DFT results

α-cristobalite SiO2(101) with a single-silanol density of 4.9 nm⁻², band of the Si-O stretch of OH bonded to Mg and Si (one mode per cell) at the reacting site after the step Mg-O-H* + Hf(NMe2)4 → Mg-O-Hf(NMe2)3* + HNMe2 (earlier: MgCp2 binds at O-H and loses Cp as CpH, then H2O replaces the grafted group's Cp with OH, releasing CpH), cell area 1.6 nm² by r2SCAN+rVV10 (remark: the product may have lower forms) → avg. bond length (stretching bonds) 1.668 Å, Cartesian interatomic force constant along the bond 20.5 eV/Å²